DFT results

crystal  case  method  remark  quadrupole coupling C_Q of ⁷¹Ga [MHz]  field-gradient asymmetry η
underdense amorphous InGaZnO4 of density 5.53 g/cm³  Ga atom (bonded to 4 O; 2.00 Å from the defect) at an O vacancy (charge +2; the missing O was bonded to 1 In, 1 Ga and 1 Zn; nearest metals Ga at 2.0 Å, Zn at 2.1 Å, In at 2.3 Å, Ga at 2.6 Å and Ga at 3.3 Å)  DFT-r2SCAN  such values missed their lab check; a learned potential made the glass; includes a lasting rearrangement of the glass  -14.8  0.80